[r2SCAN with HSE06 band edges] ferroelectric lithium tantalate [R3c], Ta-site Nb (Nb_{Ta}) (remark: the carriers may be the host's own; a charge may not be stable; such peaks were too low in GaN): vertical emission energy for radiative electron capture by the +3 state = 3.17 eV
[optB88-vdW//rev-vdW-DF2] HCOOH on CO-precovered Ir(111) (3.9 CO/nm²), A = 1.03 nm² (remark: the same calculation in rev-vdW-DF2 missed its lab check on clean surfaces): surface binding energy of the adsorbate, E_b (negative if bound) = -0.70 eV, shift in adsorption energy vs. the clean surface (positive if weaker) = 0.05 eV
[DFT (r2SCAN)] GaAs (F-43m) at a substitutional Sb doping level of 6.9×10²⁰ cm⁻³ (As-site dopant fraction x = 3.12%), periodic neutral impurities, r2SCAN lattice of the undoped host, spin-orbit coupling neglected (remark: not checked against measurements): electron–dopant scattering potential (rms matrix element × cell volume) for states 0.96 Å⁻¹ apart and 0.42 eV from the band edge = 47 eV Å³
[LAK ΔSCF on r2SCAN geometries] amorphous InGaZnO4 (cooled at 3 K/ps), Ga atom (with a share of the trapped electrons; neighbours O at 1.89, 1.89 and 1.99 Å; nearest metal Zn at 2.50 Å; 1.43 Å from the defect) at an O vacancy with one H 2.4 Å away (charge -1; as H on metal; the missing O was bonded to 2 Ga and 1 Zn; the metals nearest to the vacant site are Zn at 1.4 Å, Ga at 1.4 Å, Ga at 2.0 Å, Zn at 3.4 Å and Zn at 3.7 Å) (remark: not checked against measurements; a learned potential made the glass; it may ionize in a larger cell; metals trap two of the electrons, and in HSE06 such forms are almost never as stable as charge +1; without the cell's charged background, about 0.2 eV higher per unit of positive charge): E_B(Ga 2p) − ⟨E_B(Ga 2p, defect-free film)⟩ = -0.83 eV
[LAK with a full core hole on r2SCAN geometries] In-Ga-Zn oxide (amorphous, 2:1:3 metal atomic ratio), O atom (neighbours Zn at 1.96 Å (which has 4 O), In at 2.17 Å (6 O), In at 2.20 Å (6 O), In at 2.22 Å (6 O)), sample 1, generated by quenching, no defect introduced, smeared by 1 eV, energy axis anchored to the peak position measured for ZnO (remark: such values missed their lab check; a learned potential made the glass): rising-edge energy at 0.25 Mb in the O K-edge absorption spectrum = 531.94 eV, centre of gravity of the oxygen K-edge X-ray absorption spectrum over 528–548 eV = 538.28 eV, energy position of peak 1 of 3 in the O K-edge X-ray absorption near-edge structure = 533.8 eV, energy position of oxygen K-edge XANES peak 2 of 3 = 539.2 eV, O K-edge absorption peak energy (3rd of 3 peaks) = 546.0 eV
[hybrid DFT (HSE06)] GaN (gallium nitride), Cd-Zn pair (Cd_{Ga}–Zn_{Ga}), charge 0, spin 1, about C1 symmetry, nucleus: Ga with 4 N at 1.94 to 1.95 Å, 4.77 Å from the atom with the most spin: ⁶⁹Ga nuclear quadrupole coupling eQV_zz/h = 11.2 MHz, η_EFG = 0.08, Voronoi atomic spin population ρ = -0.006 electrons, site-projected net spin of s character (PAW sphere) = -0.004 electrons, p contribution to the site's PAW-sphere spin magnetisation = -0.008 electrons, d-projected spin magnetization within the atom's PAW sphere = 0.007 electrons
[RPBE ΔSCF on r2SCAN+rVV10 geometries] bare W(110) surface, C atom (bonded to H, 2 C and Mo; C-C 1.45 to 1.48 Å, C-Mo 2.27 Å) of intact adsorbed Mo(C6H6)2, adsorption density 0.88 nm⁻² (remark: not checked against measurements; partly dissociated, with a bond stretched by over 18%): core-level C 1s binding-energy shift (relative to C bonded to H, 2 C and Mo in gaseous Mo(C6H6)2, after adding the adsorbate-free surface's work function) = -1.48 eV
[r2SCAN+rVV10] a-SiC:H with 42 at.% H (modeled as Si40C44H60), reaction Si-C + CH3OH → Si-OCH3 + H-C of one molecule with one Si-C bond, at one 1.88 Å bond picked as typical, with the attacked Si bonded to 3 C and 1 Si, and the leaving C to 2 H and 2 Si at angles of 101°, 113° and 116° to the bond, with the molecule beside it, before it reacts (remark: the glass is a bond-switching model): Bader charge on Si at the site of attack = 2.09 e, AIM charge on the departing carbon atom = -1.46 e, Bader charge of the oxygen from the molecule = -1.19 e, Bader effective charge of the H atom that undergoes transfer = 0.61 e
[DFT (r2SCAN)] 4H-silicon carbide [P63mc], S-vacancy pair (S_{C}–Vac_{Si}), hk pair with h on the C sublattice and k on the Si sublattice, net magnetic moment 2 μB when the charge is 0 and 1 μB when it is -1 (remark: the spin is unsure; this method missed its lab check): trap level E_t − E_v (0/-) = 1.49 eV, trap depth E_c − E_t (0/-) = 1.12 eV
[DFT (PBEsol)] Si(100)-(2×1), with one H on each dimer atom, band of the C-C stretch of CH3 bonded to C (the 3rd highest in wavenumber of 3 such; 2 modes per cell) at the reacting site after the step Si-H* + Mo(NtBu)2(NMe2)2 → Si-Mo(NtBu)2(NMe2)* + HNMe2, 1.2 nm² cell (remark: the product may have lower forms): mean bond length ⟨r⟩ of the stretching bonds = 1.531 angstrom
[G0W0@ωB97X-D3(BJ)//ωB97X-D3(BJ)] gaseous Ru(CO)2(PMe3), name: dicarbonyl(trimethylphosphine)ruthenium (remark: not checked against measurements): binding energy of occupied level 7 counted down from the HOMO, degenerate levels counted once = 14.0 eV, binding energy of occupied level 8 counted down from the HOMO, degenerate levels counted once = 14.2 eV, binding energy of occupied level 9 counted down from the HOMO, degenerate levels counted once = 14.2 eV, binding energy of occupied level 10 counted down from the HOMO, degenerate levels counted once = 14.4 eV, binding energy of occupied level 11 counted down from the HOMO, degenerate levels counted once = 14.6 eV, binding energy of occupied level 12 counted down from the HOMO, degenerate levels counted once = 14.7 eV
[r2SCAN+rVV10] planar-constrained hexagonal h-AlN with 8.33% of the cations replaced by Ca and 8.33% by Zr, ε_xx = ε_yy = 0% referred to the wurtzite phase's (0001) plane, one SQS realization, Al40Ca4Zr4N48: effective CN of Al = 3.4, average bond length of Al = 1.838 angstrom, effective CN of Ca = 4.5, average bond length of Ca = 2.169 angstrom, effective CN of Zr = 4.3, average bond length of Zr = 2.046 angstrom
[DFT (r2SCAN)] Ga2O3 with an amorphous structure, Ga atom (bonded to 5 O at 1.89 to 2.06 Å), non-defective cell, melt-quench realization 7 (remark: such values missed their lab check; a learned potential made the glass): nuclear quadrupole coupling constant C_Q of ⁷¹Ga = 16.3 MHz, quadrupolar asymmetry = 0.26
[hybrid DFT (HSE06)] interstitial O near the Al2SiO5/GaN(0001) interface, 5.4 Å into the GaN from interface 2, the N face, (000-1), of GaN against Al2SiO5, bonded to 4 Ga at charge +2, bonded to 3 Ga at charge -2 (remark: one site in one model; the defect moves or rebonds away from this site): integrated spin density in charge state +2 = 2 μB, minimum bond length at the O atom (O–Ga bond), charge state +2 = 1.952 angstrom, intrinsic atomic orbital (IAO) partial charge of O in charge state +2 = -0.70 e, maximum Hirshfeld spin moment on a single atom (N), charge state +2 = 0.73 μB
[PBEsol on r2SCAN geometries] TiAl3 (titanium trialuminide) [I4/mmm], Cd diffusion via vacancies, on the Al sublattice, in a pair with one Al vacancy (remark: the same calculation in r2SCAN missed its lab check; an upper bound): activation energy of diffusion at a fixed vacancy concentration = 0.66 eV
[DFT (PBEsol)] tetragonal (P42/nmc) ZrO2 with Ge on 3.12% of the cation sites and Sn on 3.12% of the cation sites, stress-free, one quasi-random Zr30GeSnO64 cell (remark: the same calculation in r2SCAN+rVV10 missed its lab check): tr(ε^S)/3 (static, relative) = 46.1, smallest principal static relative permittivity, strain-clamped = 20.4, intermediate principal static dielectric constant (strain-clamped) = 58.1, ε_max^S (static, largest principal value) = 59.9
[RPBE on r2SCAN geometries] HfC (hafnium carbide) [Fm-3m], Hf-site Al (Al_{Hf}) (remark: not checked against measurements): defect formation energy of dissolved Al, chemical potentials fixed by bulk Al and bulk Hf = 3.86 eV
[harmonic transition-state theory on rev-vdW-DF2] dissociation of adsorbed SiHCl3 into adsorbed SiHCl2 and Cl on the I-covered, Si-terminated TaSi2(10-12) surface (6.5 I nm⁻²), A = 1.53 nm² (remark: this method missed its lab check on clean surfaces' barriers; the surface itself rearranges; the layer rearranges into a higher form than its reference, and a lower one may exist; the search may have missed a lower arrangement of the layer): log10(s_r) at 300 °C, with s_r the reactive sticking coefficient without blocking by the layer = -25.6
[PBEsol on HSE06 geometries] BN (boron nitride) [F-43m], B-on-N antisite (B_{N}), charge 0, spin 1, about Cs symmetry, nucleus: B with 3 N at 1.55 to 1.58 Å and 1 B at 1.59 Å, 1.59 Å from the atom with the most spin (remark: the ground state is unsure): ¹¹B Fermi contact term A_iso = -4.23 MHz, ¹¹B anisotropic hyperfine constant b (A∥ = a + 2b) = 2.32 MHz, ¹¹B quadrupolar coupling constant C_Q = -2.23 MHz, Voronoi atomic spin population ρ = 0.026 electrons
[PBEsol with a finer k-mesh on r2SCAN+rVV10 geometries] a shorted capacitor of polar (Pca21) Hf0.5Zr0.5O2 (001) between W(110) electrodes, 8 cation planes thick, ordered alloy, bcc W strained to fit the film, abrupt single-domain model, polarization counted from cubic fluorite, with Mg in place of all the outermost cations and 1 O removed for each outermost cation at its top interface, at the top electrode (remark: the same calculation in r2SCAN+rVV10 missed its lab check; includes any change in the interface's bonding): ΔΦ_B for electrons (P away from electrode − P toward electrode) = 0.30 eV
[hybrid DFT (HSE06)] alpha-aluminum oxide [R-3c], F-Zn pair (F_{O}–Zn_{Al}), charge +1, spin 1/2, about C1 symmetry, nucleus: O with 4 Al at 1.87 to 2.03 Å, 2.51 Å from the atom with the most spin: p contribution to the site's PAW-sphere spin magnetisation = 0.104 electrons
[r2SCAN on r2SCAN+rVV10 geometries] a free-standing (111) film of 6 cation layers cut from monoclinic (P21/c) HfO2, bare, doped with 1 Al for Hf and 1 interstitial H per 49 Å² cell, dopants in the outermost cation layer (remark: the same calculation in r2SCAN+rVV10 missed its lab check): segregation energy relative to the film center (negative = favorable) = -1.090 eV per Al
[r2SCAN-D4/SMD//B3LYP-D4] scission of the Si-O bond of SiH(CH3)2-OSiH3 by acid hydrolysis with H3O⁺ in aqueous medium, with SiH(CH3)2-OSiH3 a cluster model of a silylated oxide or low-k film, plus 3 explicit H2O, etchant conc. 1 M, proceeding associatively (remark: this method missed its lab check; probably too high, as the hydronium must stay beside the bond): ΔG_RC relative to isolated reactants (T = 25 °C) = 38.1 kJ mol⁻¹, ΔG(INT) vs. separated reactants (adduct, 25 °C) = 89.0 kJ mol⁻¹, product-complex free energy at 25 °C, referenced to the free reactants = 47.8 kJ mol⁻¹
[LAK on r2SCAN geometries] In-Ga-Zn oxide (amorphous, 1:4:1 metal atomic ratio), O atom (bonded to 2 In, 1 Ga and 1 Zn; 3.28 Å from the defect) at interstitial H (charge -1; as H on metal; nearest metals In at 1.7 Å, Ga at 2.6 Å, In at 2.7 Å, Ga at 2.8 Å and Zn at 2.8 Å) (remark: such values missed their lab check; a learned potential made the glass; usually not the lowest form at this charge): C_Q(¹⁷O) = 2.06 MHz